Simulation summary

Cr3Ge (space group Pm-3n) / SevenNet-l3i5 (machine-learned potential) / lowest zone-center optical phonon frequency (negative if imaginary) 140.5 cm-1
Cs2RbTeF (space group P4/mmm, tetragonal) / HLE17 / directionally averaged hole effective mass (harmonic mean) 0.909 m_e
InCuY (space group P-62m, hexagonal) / optB88-vdW / formation energy -0.43 eV atom⁻¹
SnZn2Mg2SiO8 (space group C2/m, monoclinic) / HSE12 / computed smallest valence-to-conduction band gap at the same k-point 4.990 eV
In4Pt4Cd3Mg (space group P-43m, cubic) / PET-OMAD-S (machine-learned potential) / isotropic aggregate V_S 1.348 km s⁻¹ / θ_D from the mean sound velocity 164.1 K
Cu8NbTaTi2 (space group C2/m, monoclinic), +1% biaxial strain parallel to (010) / PET-OMAD-S (machine-learned potential) / energy difference ΔE with respect to the unstrained lattice 2.711 meV per atom / average in-plane normal stress (+ tensile, − compressive) 3.258 GPa
TlPF6 (space group R-3m, rhombohedral), +0.8% biaxial strain parallel to (0001) / DFT (r2SCAN) (remark: doubtful: two programs disagree under PBEsol) / a-axis length 7.482 Å / min. Tl–1NN distance 3.015 Å / first-shell Tl bond distance (max.) 3.049 Å
Al4Si4As3P (space group Cm, monoclinic) / DFT (PBEsol) (remark: doubtful) / one-third of the trace of the high-frequency dielectric tensor 10.89 / n_∞ (orientational average) 3.301
CdAuNi2 (space group P4/mmm, tetragonal), uniaxial [100] strain of -0.5% / HSEsol+SOC / density of states N(E) averaged over approximately E_F ± 0.2 eV 0.351 states/eV per atom / mean Fermi velocity ⟨v_F⟩ 6.211 10⁵ m/s
InAsO4 (space group I41/amd, tetragonal) / DFT (r2SCAN) / directionally averaged hole effective mass (harmonic mean) 3.169 m_e
Cu2Ba2SSe2 (space group C2/m, monoclinic) / DFT (PBEsol) (remark: doubtful) / one-third of the trace of the high-frequency dielectric tensor 8.725 / n_∞ (orientational average) 2.954
HfCs2Se3 (space group Cmcm, orthorhombic) / hybrid DFT (HSE06) / computed smallest valence-to-conduction band gap at the same k-point 2.453 eV